First-principles data

We ran DFT-r2SCAN on tetragonal Ba3LaAu4 (space group No. 123) and found that its computed band gap Eg is 0.0 eV.
We ran DFT-r2SCAN on monoclinic CaSeO4 (space group No. 14) and found that its computed band gap Eg is 4.7 eV.
We ran r2SCAN+U on monoclinic BaFe4InO7 (space group No. 4) and found that its computed band gap Eg is 1.1 eV.
When orthorhombic Y4AsP3 (space group No. 65) is calculated with DFT-HSE06, the computed band gap Eg is 0.0 eV.
When cubic Rb2KFeF6 (space group No. 225) is calculated with DFT-HSE06, the computed band gap Eg is 5.3 eV.
We ran DFT-HSE06 on monoclinic C9H5N3 (space group No. 14) and found that its computed band gap Eg is 3.1 eV.
When monoclinic CsMnInCl4 (space group No. 11) is calculated with DFT-HSE06, the computed band gap Eg is 3.6 eV.
We ran DFT-HSE06 on YZrSe3 (space group C2) and found that its computed band gap Eg is 0.0 eV.